Computed values

DD-PBE0 on HSE06 geometries gives the Ga-Sn pair (Ga$_{Si}$–Sn$_{Si}$) in Si (charge 0, spin 1/2, about C3v symmetry, nucleus: Si with 3 Si at 2.34 to 2.35 Å and 1 Sn at 2.53 Å, 2.53 Å from the atom with the most spin, mean of 3 alike) (remark: probably depends on the cell's size; the isotropic part lacks core polarization) a Fermi-contact hyperfine coupling a for silicon-29 of 1.76 MHz and an anisotropic part b of the silicon-29 hyperfine interaction (where A∥ = a + 2b) of -3.27 MHz.